Computed values

ωB97X-D3(BJ) predicts that gaseous BiH⁻ (doublet, anion of: bismuth monohydride) has a net atomic charge of bismuth in the Hirshfeld scheme of -0.84 e, a net atomic charge of hydrogen in the Hirshfeld scheme of -0.16 e, a Hirshfeld atomic spin population of bismuth of 0.98 and a Hirshfeld atomic spin population of hydrogen of 0.02.
HISS predicts that self-trapped holes (a peroxide at charge +2) in amorphous In-Ga-Zn oxide (In:Ga:Zn = 1:1:2) (on atoms within a few Å of an O site at the top of the valence band, originally bonded to Zn at 1.88 Å, Zn at 1.90 Å, Zn at 1.91 Å) (remark: a learned potential made the glass; not checked against measurements, and a related check on crystals missed; a single hole may be bound too weakly; one site in one model; includes a lasting rearrangement of the glass) has an E_c − ε(+2/+1) of 2.19 eV and an ε(+2/+1) − E_v of 1.18 eV.
r²SCAN molecular dynamics predicts that the recoil ejection of Ge from the surface of pristine (100)-oriented Si0.5Ge0.5 surface with p(2×2)-ordered asymmetric dimers (kick along the outward normal to the Ge atom, which has 2 Ge-Ge and 1 Ge-Si bonds to the surface and is outermost, 1.22 nm² cell at 0 K) (remark: not checked against measurements) has an outward E_kin of Ge after escape (estimate for 7.518 eV recoil) of 0.22 eV and an outward E_kin of Ge after escape (estimate for 7.964 eV recoil) of 0.86 eV.
optB88-vdW//r²SCAN+rVV10 gives the reaction WF6 → WF5* + F* (opening one of the surface's Si-O bonds) on methyl-functionalized amorphous SiO2 (model of SiOCH) with 2.8 Si-CH3/nm² and 1.4 OH/nm² (1.45 nm² surface unit cell) (remark: not checked against measurements; one patch of a glass that a learned potential made; the slab may have a lower form) a final-state energy with products adsorbed, relative to reactants at infinite separation of 0.07 eV.
PBE0-D3(BJ)//ωB97X-D3(BJ) gives the gas-phase dissociative electron attachment e⁻ + C6H5I → Ph + I⁻ (parent molecule: iodobenzene) (remark: not checked against measurements) a thermochemical threshold E_th(0 K) of -0.11 eV.
HISS predicts that an O vacancy plus added H and F near the interface between amorphous HfO2 and the amorphous In3GaZn2O8 beneath it (0.5 angstroms inside the In3GaZn2O8 (amorphous) from interface 1) (remark: one site in one model; the glass itself may hold the carrier; the same calculation in HSE06 missed its lab check) has a trap energy E_T − E_V for the +2/0 transition, with respect to the a-In3GaZn2O8 valence band of 3.06 eV.
LAK on r²SCAN geometries predicts that an O atom (bonded to 3 In and 1 Ga at 1.95 to 2.51 Å) in amorphous In-Ga-O with In:Ga = 3:1 (defect-free quenched configuration #4) (remark: such values missed their lab check; a learned potential made the glass) has an oxygen-17 quadrupolar coupling C_Q of 3.52 MHz.
ωB97M-V//PBE0-D3(BJ) gives the gas-phase reaction CdMe2 + NH3 → CdMe(NH2) + CH4 (remark: not checked against measurements) a reaction enthalpy change, ΔH_rxn (298 K) of -19.3 kJ/mol, a free energy change ΔG for the reaction at 298 K, 1 bar of -23 kJ/mol, a free energy change ΔG for the reaction at 500 K, 1 bar of -26 kJ/mol and a free energy change ΔG for the reaction at 700 K, 1 bar of -28 kJ/mol.
hybrid DFT (HSE06) gives a Mo interstitial in alpha-Al2O3 (most stable configuration of each charge state) (remark: not checked against measurements) a defect relaxation volume for q = 0 of 17.9 Å3, a strain derivative of the formation energy in charge state 0 under tensile biaxial strain in the (001) plane of -435 meV/% and a ∂E_form/∂ε for [100] uniaxial loading with free lateral relaxation, tensile strain positive, charge 0 of -153 meV/%.
ωB97M-V//r²SCAN+rVV10 predicts that the etch step *HfCl + HCl(g) → *HfCl-Cl + H (on 1 O) (HCl splitting its H-Cl bond; once the site has reacted with 1 HCl) on clean m-HfO2(001) (surface unit cell of 1.06 nm²) (remark: not checked against measurements; other bonds change too; the surface is metastable, as it has a lower form) has a reaction energy ΔE for the same dissociation step (most stable product found relative to the isolated reactants, possibly bonded differently than in the equation) of -1.57 eV.
RPBE on r²SCAN+rVV10 geometries gives one Ca atom on free-standing graphene with a divacancy whose 4 rim atoms are replaced by N (remark: not checked against measurements; leaving the opening costs more) a through-sheet diffusion barrier from where the atom lands of 2.03 eV.
transition-state theory on r²SCAN+rVV10 (no better than guessing on published processes) gives the initial uptake of tricarbonyl(trimethylenemethane)ruthenium after the inhibitor aniline (100 Pa; a full layer wherever it stays) on bare Ru(0001) as against amorphous SiO2 with 4.1 × 10¹⁴ OH/cm² (p_precursor = 10 Pa) (remark: this method missed its lab check on sticking probabilities; first steps on ideal surfaces, not a film's selectivity; one patch of a glass that a learned potential made; the limits are for a further step that takes 1 s or no time; the reference surface relaxed to a lower form; the slab has a lower form; this approach missed its lab check on selectivity; uptake on Ru(0001) may be too high) a lower bound on the orders of magnitude by which uptake is faster on Ru(0001) than on SiO2 at 250 °C of 7.3, a lower bound on the orders of magnitude by which uptake is faster on Ru(0001) than on SiO2 at 350 °C of 7.0, an upper limit of log10(R_Ru(0001)/R_SiO2) for uptake at 250 °C of 8.8 and an upper limit of log10(R_Ru(0001)/R_SiO2) for uptake at 350 °C of 10.3.